Computed values

Formula; Space group; System; Theory; Remark; Result
orthorhombic ordered AgZn2Al0.5Ga0.5Se4; Amm2; -; DFT-PBEsol; -; "hole effective mass (harmonic mean over directions) 0.224 m_e; E_mix (ref. AgZn2AlSe4 and AgZn2GaSe4, both I-42m) 0.064 meV per atom"
monoclinic KPbRb3SnZn2; Pm; -; DFT-PBEsol; -; "hole effective mass (harmonic mean over directions) 0.990 m_e; E_mix (ref. Rb3KZn2Pb2 and Rb3KZn2Sn2, both Pm) 0.355 meV per atom"
monoclinic ordered Al2Te1.5S0.5Se; Cm; -; DFT-PBEsol; -; "hole effective mass (harmonic mean over directions) 0.307 m_e; maximum phonon frequency at Γ (simulation cell) 447.3 cm-1; E_mix (ref. Al2S2Se and Al2Te2Se, both I41md) 7.328 meV per atom"
monoclinic Mg2O4Zr; C2/m; -; DFT-r2SCAN; -; hole effective mass (harmonic mean over directions) 0.992 m_e
monoclinic GaIn3N6Sc2; C2/m; -; WC; doubtful; hole effective mass (harmonic mean over directions) 0.675 m_e
Fr5HF4; I4/m; -; DFT-r2SCAN; doubtful; hole effective mass (harmonic mean over directions) 1.435 m_e
hexagonal ordered GaTe0.5Se0.5; P63mc; isolated sheet, 2 layers thick; DFT-r2SCAN; -; hole effective mass (harmonic mean over directions) 0.205 m_e
TlCdSbBr6; P312; -; HLE16; -; hole effective mass (harmonic mean over directions) 2.204 m_e
monoclinic ordered SrPb2Te0.5Se2.5; C2/m; -; DFT-PBEsol; -; "hole effective mass (harmonic mean over directions) 0.254 m_e; E_mix (ref. SrPb2Te3 and SrPb2Se3, both P-3m1) -2.975 meV per atom"
HfZr3S8; R-3m; -; rev-vdW-DF2; -; hole effective mass (harmonic mean over directions) 0.746 m_e
Ag4Zn4Al3GaTe12; P1; -; DFT-HSE06; doubtful; hole effective mass (harmonic mean over directions) 0.615 m_e
AgCuAl2Se4; I-42m; -; r2SCAN+D3(BJ); -; hole effective mass (harmonic mean over directions) 0.418 m_e